Calculated properties

Task: estimate the r2SCAN result for a neutral Cs-site vacancy (V_Cs) in Cs2TlCl5 (space group I4mm) (relative to the pure elements, supercell of 32 atoms).
Answer: formation energy 5.96 eV

Task: estimate the PBEsol result for neutral N at an interstitial site (N_i) in Nb15In (space group Pm-3m) (supercell size: 32 atoms, chemical potential limit: Nb-rich).
Answer: formation energy -2.26 eV

Q: What does PBEsol give for a neutral Se vacancy (next to 2 Mo and 1 Pt) in a sheet of PtVMoSe6 (27-atom cell, from the pure elements)?
A: The formation energy is 1.60 eV.

Q: What does mBEEF give for a neutral Ag vacancy (site 2 of 2) in LiAg2BiCl6 (space group R3) (30-atom cell, from the pure elements) (remark: doubtful: it includes the strain energy of another functional's geometry)?
A: The formation energy is 1.27 eV.